reaction Ti(N(CH3)2)2Cl* + AlH(CH3)2Cl* → Ti(N(CH3)2)2(CH3)Cl* + AlH(CH3)Cl* on Al-terminated Al3Ti(110) by r2SCAN+rVV10//rev-vdW-DF2 (remark: the same calculation in rev-vdW-DF2 missed its lab check) → transition-state energy relative to the separately adsorbed reactants 0.82 eV
amorphous SiO2 with 4.1 OH per 100 Å² of surface, dicobalt hexacarbonyl tert-butylacetylene adsorbed, cell footprint 1.45 nm² by optB88-vdW//r2SCAN+rVV10 (remark: not checked against measurements; one patch of a glass that a learned potential made; the slab has a lower form) → non-dissociative adsorption energy (negative if bound) -1.36 eV
amorphous InGaZnO4 of low density (5.24 g/cm³), O atom (bonded to 3 In and 1 Ga; 3.30 Å from the defect) at an O vacancy (charge 0; the missing O was bonded to 2 Ga and 1 Zn; nearest metals Zn at 1.5 Å, Ga at 1.5 Å, Ga at 2.6 Å, In at 3.3 Å and In at 3.8 Å) by DFT-r2SCAN (remark: not checked against measurements; a learned potential made the glass; includes a lasting rearrangement of the glass; with the core hole its sign may differ) → O 1s binding energy shift without final-state effects, relative to the O average in the defect-free film 0.27 eV, defect-induced initial-state shift in the O 1s binding energy of the same atom -0.09 eV
the reaction CH2NH2* → CH2* + NH2* on Si-terminated tetragonal MoSi2(112) by harmonic transition-state theory on r2SCAN+rVV10//rev-vdW-DF2 (remark: the same calculation in rev-vdW-DF2 missed its lab check on barriers) → log10 of the forward rate constant in s⁻¹ at 200 °C 2.6, log10 of the forward rate constant in s⁻¹ at 300 °C 4.4, log10 of the forward rate constant in s⁻¹ at 400 °C 5.7, base-10 logarithm of the per-site reverse rate constant in s⁻¹ at 300 °C and unit coverages -5.3